Simulation summary

- SnNbSe$_{2}$S$_{2}$ [P2/m, No. 10]: DFT-LDA (remark: doubtful: it includes the strain energy of another functional's geometry) heat of formation -0.66 eV/atom
- CuPt-ordered In2PAs [R3m], (11-20) surface, 10.6 Å film: r2SCAN meta-GGA (remark: doubtful: it includes the strain energy of another functional's geometry) surface energy per unit area 0.63 J m-2
- BiBa$_{2}$SbS$_{6}$ [C2/m, No. 12]: DFT (PBE) mean separation ⟨d⟩ between barium and its 5 closest neighbors 3.208 Å
- cubic BaZrO3 [Pm-3m], neutral Zr vacancy, 40-atom cell: DFT (PBE) (remark: doubtful: the moment doesn't fit the electron count, so bands are partly filled on this k-mesh) net spin magnetic moment per cell 3.335 μ_B, maximum atom-resolved spin moment 0.389 μ_B
- spinel CdCr2Se4 [Fd-3m], neutral Cd-on-Cr antisite, 28-atom cell: DFT (PBEsol) net spin magnetic moment per cell 20 μ_B, maximum atom-resolved spin moment 2.784 μ_B
- sudburyite (palladium monoantimonide), substitutional Cd impurity at the Sb site, 1 in 16: DFT (PBEsol) electronic DOS in a window of about ±0.4 eV centered on the Fermi energy 0.457 states/eV per atom
- ordered Cd$_{0.2}$Zn$_{0.8}$Se [I-4m2, No. 119]: DFT (PBEsol) cell volume per atom 23.5 Å^3/atom
- Rh-Cd-Sn compound Rh$_{2}$CdSn [Fm-3m, No. 225], (110) facet, 9.0 Å film: DFT (PBEsol) work function 4.75 eV